| formula | symmetry | system | method | calculated minimum vertical band gap [eV] |
|---|---|---|---|---|
| ordered Ga0.5Al0.5As | C2/m, monoclinic | keeping the GaAlP2 lattice | HSE06 | 1.036 |